{"compound": "the gas-phase dissociative electron attachment e⁻ + SiCl4(PMe3) → SiCl3(PMe3) + Cl⁻", "method": "PBE0-D3(BJ)//ωB97X-D3(BJ)", "remark": "not checked against measurements", "thermodynamic threshold (T = 0 K) [eV]": 0.56}